Computed values

Formula & System & Theory & Remark & Result \\
\hline
Ru(0001)-(2×2)-O (0.25 ML, hcp sites) & MoO2Cl2 adsorbed on a full inhibitor layer of (dimethylamino)trimethylsilane (bound by SiMe3(NMe2) → SiC3H9* + C2H6N*; 1.1 per nm²), less one molecule per cell,, 1.76 nm² cell & transition-state theory on rev-vdW-DF2//r2SCAN+rVV10 & not checked against measurements; with estimated vibrations & molecular desorption activation energy from the local Arrhenius slope at 400 °C 1.90 eV; log10 of the rate constant for non-dissociative desorption in s⁻¹ at 250 °C -1.2; log10 of the rate constant for non-dissociative desorption in s⁻¹ at 400 °C 3.0; log10 of the rate constant for non-dissociative desorption in s⁻¹ at 550 °C 5.5 \\
amorphous MoO3 with 4.1 OH per nm² (a model of molybdenum's native oxide) & tricarbonyl(trimethylenemethane)ruthenium adsorbed on a full inhibitor layer of bis(dimethylamino)dimethylsilane (bound by SiMe2(NMe2)2 + H* → SiC4H12N* + C2H7N; 2.0 per nm²), less one molecule per cell,, 1.46 nm² cell & transition-state theory on HSE06-D3(BJ)//r2SCAN+rVV10 & not checked against measurements; one patch of a glass that a learned potential made; the reference layer relaxed to a lower form; with estimated vibrations & molecular desorption activation energy from the local Arrhenius slope at 250 °C 0.86 eV; log10 of the rate constant for non-dissociative desorption in s⁻¹ at 150 °C 7.3; log10 of the rate constant for non-dissociative desorption in s⁻¹ at 250 °C 9.3; log10 of the rate constant for non-dissociative desorption in s⁻¹ at 350 °C 10.6 \\
bare tetragonal W2N(001), of the β-Mo2N type & bis(ethylcyclopentadienyl)ruthenium adsorbed on a full inhibitor layer of (dimethylamino)trimethylsilane (bound by SiMe3(NMe2) → SiC5H14N* + ½ H2; 2.0 per nm²), 1.46 nm² cell & transition-state theory on optB88-vdW//r2SCAN+rVV10 & not checked against measurements; its electronic state is in doubt; the slab has a lower form; with estimated vibrations & molecular desorption activation energy from the local Arrhenius slope at 250 °C 1.14 eV; log10 of the rate constant for non-dissociative desorption in s⁻¹ at 150 °C 4.7; log10 of the rate constant for non-dissociative desorption in s⁻¹ at 250 °C 7.3; log10 of the rate constant for non-dissociative desorption in s⁻¹ at 350 °C 9.0 \\
methylated a-SiO2 (SiOCH model) with 2.8 Si-CH3 and 1.4 OH per nm² & bis(1-dimethylamino-2-propoxo)nickel adsorbed, 1.45 nm² cell & transition-state theory on HSE06-D3(BJ)//r2SCAN+rVV10 & not checked against measurements; one patch of a glass that a learned potential made; the slab may have a lower form & molecular desorption activation energy from the local Arrhenius slope at 250 °C 1.36 eV; log10 of the rate constant for non-dissociative desorption in s⁻¹ at 150 °C 2.6; log10 of the rate constant for non-dissociative desorption in s⁻¹ at 250 °C 5.7; log10 of the rate constant for non-dissociative desorption in s⁻¹ at 350 °C 7.8; log10 of the rate constant for non-dissociative desorption in s⁻¹ at 450 °C 9.3 \\
F-terminated amorphous HfO2 (6.7 F nm⁻²) & MoO2Cl2 adsorbed on a full inhibitor layer of (dimethylamino)trimethylsilane (bound by SiMe3(NMe2) + F* → C2H6N* + SiC3H9F; 2.5 per nm²), less one molecule per cell,, 1.19 nm² cell & transition-state theory on ωB97M-V//r2SCAN+rVV10 & not checked against measurements; one patch of a glass that a learned potential made; the slab has a lower form; with estimated vibrations & molecular desorption activation energy from the local Arrhenius slope at 400 °C 1.26 eV; log10 of the rate constant for non-dissociative desorption in s⁻¹ at 250 °C 5.9; log10 of the rate constant for non-dissociative desorption in s⁻¹ at 400 °C 8.6; log10 of the rate constant for non-dissociative desorption in s⁻¹ at 550 °C 10.3 \\
uncovered WC(0001) terminated by W & tricarbonyl(2,3-dimethylbutadiene)ruthenium adsorbed, 0.88 nm² cell & transition-state theory on optB88-vdW//r2SCAN+rVV10 & not checked against measurements & molecular desorption activation energy from the local Arrhenius slope at 250 °C 4.98 eV; log10 of the rate constant for non-dissociative desorption in s⁻¹ at 150 °C -37.6; log10 of the rate constant for non-dissociative desorption in s⁻¹ at 250 °C -26.3; log10 of the rate constant for non-dissociative desorption in s⁻¹ at 350 °C -18.6; log10 of the rate constant for non-dissociative desorption in s⁻¹ at 450 °C -13.1 \\
amorphous Si2N2O (1.7 NH2/nm², 3.4 OH/nm², 3.4 NH/nm²) & methoxo(methyl)bis(methylcyclopentadienyl)hafnium adsorbed, 1.18 nm² cell & transition-state theory on r2SCAN+rVV10 & not checked against measurements; one patch of a glass that a learned potential made; the slab has a lower form & molecular desorption activation energy from the local Arrhenius slope at 250 °C 1.02 eV; lg(A/s⁻¹) for desorption of the undissociated molecule, T = 250 °C 18.8; log10 of the rate constant for non-dissociative desorption in s⁻¹ at 150 °C 6.6; log10 of the rate constant for non-dissociative desorption in s⁻¹ at 250 °C 9.0; log10 of the rate constant for non-dissociative desorption in s⁻¹ at 350 °C 10.6; log10 of the rate constant for non-dissociative desorption in s⁻¹ at 450 °C 11.7 \\
MoOCl4-reacted amorphous WO3 (4.1 OH/nm², tungsten native-oxide model), i.e. after O-H* + MoOCl4 → O-MoOCl3* + HCl & H2 adsorbed, 1.46 nm² cell & transition-state theory on rev-vdW-DF2//r2SCAN+rVV10 & not checked against measurements; one patch of a glass that a learned potential made; the precursor's own reaction is doubtful; the reference surface relaxed to a lower form & molecular desorption activation energy from the local Arrhenius slope at 250 °C 0.02 eV; log10 of the rate constant for non-dissociative desorption in s⁻¹ at 150 °C 12.7; log10 of the rate constant for non-dissociative desorption in s⁻¹ at 250 °C 12.8; log10 of the rate constant for non-dissociative desorption in s⁻¹ at 350 °C 12.8; log10 of the rate constant for non-dissociative desorption in s⁻¹ at 450 °C 12.8 \\
Co (0001), bare & H2O adsorbed on a full inhibitor layer of (dimethylamino)trimethylsilane (bound by SiMe3(NMe2) → SiC5H14N* + ½ H2; 2.0 per nm²), 1.47 nm² cell & transition-state theory on optB88-vdW//r2SCAN+rVV10 & r2SCAN+rVV10 missed its lab check on layers' densities and losses & molecular desorption activation energy from the local Arrhenius slope at 250 °C 0.36 eV; log10 of the rate constant for non-dissociative desorption in s⁻¹ at 150 °C 10.4; log10 of the rate constant for non-dissociative desorption in s⁻¹ at 250 °C 11.2; log10 of the rate constant for non-dissociative desorption in s⁻¹ at 350 °C 11.8; log10 of the rate constant for non-dissociative desorption in s⁻¹ at 450 °C 12.1 \\
bare β-Mo2N(001) & tetrakis(dimethylamido)hafnium adsorbed, 1.44 nm² cell & transition-state theory on optB88-vdW//r2SCAN+rVV10 & not checked against measurements; its electronic state is in doubt; r2SCAN+rVV10's magnetism here may be an artefact; the slab has a lower form & molecular desorption activation energy from the local Arrhenius slope at 250 °C 3.55 eV; log10 of the rate constant for non-dissociative desorption in s⁻¹ at 150 °C -18.7; log10 of the rate constant for non-dissociative desorption in s⁻¹ at 250 °C -10.6; log10 of the rate constant for non-dissociative desorption in s⁻¹ at 350 °C -5.1; log10 of the rate constant for non-dissociative desorption in s⁻¹ at 450 °C -1.2 \\
Mo (110), bare & AlCl3 adsorbed on a full inhibitor layer of aniline (bound by aniline → C6H6N* + ½ H2; 2.6 per nm²), less one molecule per cell,, 1.54 nm² cell & transition-state theory on optB88-vdW//r2SCAN+rVV10 & not checked against measurements; with estimated vibrations & molecular desorption activation energy from the local Arrhenius slope at 250 °C 2.97 eV; log10 of the rate constant for non-dissociative desorption in s⁻¹ at 150 °C -18.5; log10 of the rate constant for non-dissociative desorption in s⁻¹ at 250 °C -11.7; log10 of the rate constant for non-dissociative desorption in s⁻¹ at 350 °C -7.1 \\
clean (100) surface of TiN & Mo(CO)6 adsorbed on a full inhibitor layer of bis(dimethylamino)dimethylsilane (bound by SiMe2(NMe2)2 → SiC4H12N* + C2H6N*; 1.1 per nm²), 1.78 nm² cell & transition-state theory on optB88-vdW//r2SCAN+rVV10 & not checked against measurements; with estimated vibrations & molecular desorption activation energy from the local Arrhenius slope at 250 °C 0.72 eV; log10 of the rate constant for non-dissociative desorption in s⁻¹ at 150 °C 11.1; log10 of the rate constant for non-dissociative desorption in s⁻¹ at 250 °C 12.8 \\
amorphous Al2O3 with 7.2 OH per nm² & trimethylindium adsorbed on a full inhibitor layer of aniline (bound by aniline + OH* → C6H6N* + H2O; 4.5 per nm²), less one molecule per cell,, 1.11 nm² cell & transition-state theory on HSE06-D3(BJ)//r2SCAN+rVV10 & not checked against measurements; one patch of a glass that a learned potential made; the slab has a lower form; with estimated vibrations & molecular desorption activation energy from the local Arrhenius slope at 250 °C 1.10 eV; log10 of the rate constant for non-dissociative desorption in s⁻¹ at 150 °C 7.4; log10 of the rate constant for non-dissociative desorption in s⁻¹ at 250 °C 9.9; log10 of the rate constant for non-dissociative desorption in s⁻¹ at 350 °C 11.6 \\
hydroxyl-covered wurtzite ZnO(0001) (bridging OH coverage 5.6 nm⁻²) & bis(ethylcyclopentadienyl)ruthenium adsorbed on a full inhibitor layer of (dimethylamino)trimethylsilane (bound by SiMe3(NMe2) + H* → SiC3H9* + C2H7N; 2.8 per nm²), less one molecule per cell,, 1.44 nm² cell & transition-state theory on optB88-vdW//r2SCAN+rVV10 & not checked against measurements; the polar slab has an unscreened field; with estimated vibrations & molecular desorption activation energy from the local Arrhenius slope at 250 °C 1.10 eV; log10 of the rate constant for non-dissociative desorption in s⁻¹ at 150 °C 5.1; log10 of the rate constant for non-dissociative desorption in s⁻¹ at 250 °C 7.6; log10 of the rate constant for non-dissociative desorption in s⁻¹ at 350 °C 9.3 \\
uncovered cubic TaN(100) in a distorted form & HfCl4 adsorbed on a full inhibitor layer of butylphosphonic acid (bound by BuPO3H2 → PC4H10O3* + ½ H2; 5.2 per nm²), less one molecule per cell,, 1.54 nm² cell & transition-state theory on rev-vdW-DF2//r2SCAN+rVV10 & not checked against measurements; its electronic state is in doubt; the adsorbed precursor has a lower state, perhaps behind a barrier; the ideal slab's distortion is peculiar to this cell; the reference layer relaxed to a lower form; with estimated vibrations & molecular desorption activation energy from the local Arrhenius slope at 250 °C 0.36 eV; log10 of the rate constant for non-dissociative desorption in s⁻¹ at 150 °C 12.1; log10 of the rate constant for non-dissociative desorption in s⁻¹ at 250 °C 13.0 \\
amorphous Si3N4 with 4.3 NH2 and 4.3 NH per nm² & bis(1-dimethylamino-2-propoxo)copper adsorbed, 2.33 nm² cell & transition-state theory on r2SCAN+rVV10 & not checked against measurements; one patch of a glass that a learned potential made; the slab has a lower form & molecular desorption activation energy from the local Arrhenius slope at 250 °C 1.22 eV; lg(A/s⁻¹) for desorption of the undissociated molecule, T = 250 °C 18.6; log10 of the rate constant for non-dissociative desorption in s⁻¹ at 150 °C 4.1; log10 of the rate constant for non-dissociative desorption in s⁻¹ at 250 °C 6.8; log10 of the rate constant for non-dissociative desorption in s⁻¹ at 350 °C 8.7; log10 of the rate constant for non-dissociative desorption in s⁻¹ at 450 °C 10.0 \\
amorphous TiO2 with 4.1×10¹⁴ OH/cm² & TiCl4 adsorbed on a full inhibitor layer of acetylacetone (enol) (bound by Hacac + OH* → C5H7O2* + H2O; 2.0 per nm²), less one molecule per cell,, 1.46 nm² cell & transition-state theory on HSE06-D3(BJ)//r2SCAN+rVV10 & not checked against measurements; a better pose may have been missed; one patch of a glass that a learned potential made; with estimated vibrations & molecular desorption activation energy from the local Arrhenius slope at 250 °C 1.23 eV; log10 of the rate constant for non-dissociative desorption in s⁻¹ at 150 °C 2.6; log10 of the rate constant for non-dissociative desorption in s⁻¹ at 250 °C 5.4; log10 of the rate constant for non-dissociative desorption in s⁻¹ at 350 °C 7.3 \\
rutile SnO2(110) terminated by 4.7 terminal and 4.7 bridging OH groups per nm² & HfCl4 adsorbed, 1.29 nm² cell & transition-state theory on rev-vdW-DF2//r2SCAN+rVV10 & not checked against measurements; sensitive to the slab's thickness & molecular desorption activation energy from the local Arrhenius slope at 250 °C 1.33 eV; log10 of the rate constant for non-dissociative desorption in s⁻¹ at 150 °C 0.9; log10 of the rate constant for non-dissociative desorption in s⁻¹ at 250 °C 3.9; log10 of the rate constant for non-dissociative desorption in s⁻¹ at 350 °C 6.0; log10 of the rate constant for non-dissociative desorption in s⁻¹ at 450 °C 7.4 \\
hydroxylated hexagonal La2O3(0001), with 10.0 OH per nm² & tetrakis(dimethylamido)hafnium adsorbed on a full inhibitor layer of aniline (bound by aniline + OH* → C6H6N* + H2O; 3.3 per nm²), less one molecule per cell,, 1.20 nm² cell & transition-state theory on HSE06-D3(BJ)//r2SCAN+rVV10 & not checked against measurements; the slab has a lower form; the surface has many forms, and lower ones may exist; with estimated vibrations & molecular desorption activation energy from the local Arrhenius slope at 250 °C 0.91 eV; log10 of the rate constant for non-dissociative desorption in s⁻¹ at 150 °C 8.2; log10 of the rate constant for non-dissociative desorption in s⁻¹ at 250 °C 10.3; log10 of the rate constant for non-dissociative desorption in s⁻¹ at 350 °C 11.7 \\
native copper oxide modeled as Cu2O(100) with 5.6 bridging OH nm⁻² & HfCl4 adsorbed on a full inhibitor layer of acetylacetone (enol) (bound by Hacac + OH* → C5H7O2* + H2O; 2.8 per nm²), less one molecule per cell,, 1.43 nm² cell & transition-state theory on rev-vdW-DF2//r2SCAN+rVV10 & not checked against measurements; with estimated vibrations & molecular desorption activation energy from the local Arrhenius slope at 250 °C 1.57 eV; log10 of the rate constant for non-dissociative desorption in s⁻¹ at 150 °C -1.5; log10 of the rate constant for non-dissociative desorption in s⁻¹ at 250 °C 2.0; log10 of the rate constant for non-dissociative desorption in s⁻¹ at 350 °C 4.5 \\
bare C54-phase TiSi2(001) & tetrakis(dimethylamido)hafnium adsorbed on a full inhibitor layer of acetic acid (bound by AcOH → C2H3O2* + H*; 3.2 per nm²), less one molecule per cell,, 1.57 nm² cell & transition-state theory on rev-vdW-DF2//r2SCAN+rVV10 & not checked against measurements; the slab has a lower form; with estimated vibrations & molecular desorption activation energy from the local Arrhenius slope at 250 °C 1.92 eV; log10 of the rate constant for non-dissociative desorption in s⁻¹ at 150 °C 1.3; log10 of the rate constant for non-dissociative desorption in s⁻¹ at 250 °C 5.7; log10 of the rate constant for non-dissociative desorption in s⁻¹ at 350 °C 8.7 \\
W (110), bare & AlCl3 adsorbed on a full inhibitor layer of aniline (bound by aniline → C6H6N* + ½ H2; 2.7 per nm²), 1.48 nm² cell & transition-state theory on r2SCAN+rVV10 & not checked against measurements; with estimated vibrations & molecular desorption activation energy from the local Arrhenius slope at 250 °C 1.77 eV; lg(A/s⁻¹) for desorption of the undissociated molecule, T = 250 °C 16.7; log10 of the rate constant for non-dissociative desorption in s⁻¹ at 150 °C -4.5; log10 of the rate constant for non-dissociative desorption in s⁻¹ at 250 °C -0.4; log10 of the rate constant for non-dissociative desorption in s⁻¹ at 350 °C 2.3 \\
clean (110) surface of NiAl & MoO2Cl2 adsorbed on a full inhibitor layer of aniline (bound by aniline → C6H6N* + ½ H2; 4.3 per nm²), less one molecule per cell,, 0.92 nm² cell & transition-state theory on r2SCAN+rVV10 & not checked against measurements; with estimated vibrations & molecular desorption activation energy from the local Arrhenius slope at 400 °C 2.29 eV; lg(A/s⁻¹) for desorption of the undissociated molecule, T = 400 °C 18.4; log10 of the rate constant for non-dissociative desorption in s⁻¹ at 250 °C -3.7; log10 of the rate constant for non-dissociative desorption in s⁻¹ at 400 °C 1.3; log10 of the rate constant for non-dissociative desorption in s⁻¹ at 550 °C 4.4 \\
Ir (111), bare & MoO2Cl2 adsorbed on a full inhibitor layer of butanethiol (bound by BuSH → C4H9S* + ½ H2; 5.7 per nm²), less one molecule per cell,, 1.59 nm² cell & transition-state theory on optB88-vdW//r2SCAN+rVV10 & not checked against measurements; the adsorbed precursor is ionized, so this holds only at about one per cell; with estimated vibrations & molecular desorption activation energy from the local Arrhenius slope at 400 °C 0.97 eV; log10 of the rate constant for non-dissociative desorption in s⁻¹ at 250 °C 7.1; log10 of the rate constant for non-dissociative desorption in s⁻¹ at 400 °C 9.2; log10 of the rate constant for non-dissociative desorption in s⁻¹ at 550 °C 10.5 \\
Cu (111), bare & bis(cyclopentadienyl)dimethylhafnium adsorbed on a full inhibitor layer of butanethiol (bound by BuSH → C4H9S* + ½ H2; 6.1 per nm²), less one molecule per cell,, 1.48 nm² cell & transition-state theory on r2SCAN+rVV10 & not checked against measurements; with estimated vibrations & molecular desorption activation energy from the local Arrhenius slope at 250 °C 0.52 eV; lg(A/s⁻¹) for desorption of the undissociated molecule, T = 250 °C 17.8; log10 of the rate constant for non-dissociative desorption in s⁻¹ at 150 °C 11.6; log10 of the rate constant for non-dissociative desorption in s⁻¹ at 250 °C 12.8 \\
Pt (111), bare & methoxo(methyl)bis(methylcyclopentadienyl)hafnium adsorbed, 1.07 nm² cell & transition-state theory on rev-vdW-DF2//r2SCAN+rVV10 & this method missed its lab check on desorption; its electronic state is in doubt & molecular desorption activation energy from the local Arrhenius slope at 250 °C 1.65 eV; log10 of the rate constant for non-dissociative desorption in s⁻¹ at 150 °C -0.6; log10 of the rate constant for non-dissociative desorption in s⁻¹ at 250 °C 3.2; log10 of the rate constant for non-dissociative desorption in s⁻¹ at 350 °C 5.7; log10 of the rate constant for non-dissociative desorption in s⁻¹ at 450 °C 7.6 \\
amorphous-like RuO2 layer on Ru(0001) with 3.8 surface OH per nm² (modelling Ru's native oxide) & tricarbonyl(trimethylenemethane)ruthenium adsorbed on a full inhibitor layer of 3-hexyne (bound by hexyne → C6H10*; 0.6 per nm²), 1.57 nm² cell & transition-state theory on rev-vdW-DF2//r2SCAN+rVV10 & not checked against measurements; its electronic state is in doubt; one patch of a glass that a learned potential made; with estimated vibrations & molecular desorption activation energy from the local Arrhenius slope at 250 °C 0.67 eV; log10 of the rate constant for non-dissociative desorption in s⁻¹ at 150 °C 9.6; log10 of the rate constant for non-dissociative desorption in s⁻¹ at 250 °C 11.1; log10 of the rate constant for non-dissociative desorption in s⁻¹ at 350 °C 12.1 \\
Si(100)-(2×1) with Cl-Si-Si-Cl surface dimers (one Cl per dimer atom) & tetrakis(ethylmethylamido)hafnium adsorbed, 1.18 nm² cell & transition-state theory on optB88-vdW//r2SCAN+rVV10 & not checked against measurements; an electron probably moves on adsorption; crowded by its periodic images & molecular desorption activation energy from the local Arrhenius slope at 250 °C 0.93 eV; log10 of the rate constant for non-dissociative desorption in s⁻¹ at 150 °C 8.1; log10 of the rate constant for non-dissociative desorption in s⁻¹ at 250 °C 10.3; log10 of the rate constant for non-dissociative desorption in s⁻¹ at 350 °C 11.7; log10 of the rate constant for non-dissociative desorption in s⁻¹ at 450 °C 12.7 \\